r2SCAN+U gives Tl2InPuCl6 (space group P2_1/c) a saturation magnetisation μ_0M_s of 0.18 T. r²SCAN predicts that the 151Eu Mössbauer spectrum of NaEuP2S6 (space group P-1) has an isomeric shift of Eu referred to EuF3 of -4.8 mm/s.